DFT results

At the PBE level, ScAu2MnO4 (space group P-3m1, No. 164) shows a formation energy per atom of -1.63 eV/atom.

According to PBE, WMoS2Se2 (space group P-6m2) (remark: doubtful: it includes the strain energy of another functional's geometry) has a formation energy per atom of -0.71 eV/atom.

According to MACE-MPA-0 (machine-learned potential), Hf3Ti3PtAl2 (space group Amm2, No. 38) has a formation energy per atom of -0.40 eV/atom.

According to SevenNet-l3i5 (machine-learned potential), PtPd2TiSi4 (space group Pm, No. 6) (remark: doubtful: it relaxed to a cell whose proportions differ from the given one's by over 8%) has a formation energy per atom of -0.56 eV/atom.

At the PBE+U level, CaZn3Cr4O12 (space group Im-3, No. 204) shows a formation energy per atom of -2.04 eV/atom.

At the LDA level, Sn2Si4C5Ge (space group Pm) (remark: doubtful: it includes the strain energy of another functional's geometry) shows a formation energy per atom of 0.34 eV/atom.

According to PBEsol, HgMgS2 (space group P4/mmm, No. 123) has a formation energy per atom of -0.73 eV/atom.

At the AM05 level, Ga6N5As (space group P3m1, No. 156) (remark: doubtful: it includes the strain energy of another functional's geometry) shows a formation energy per atom of -0.44 eV/atom.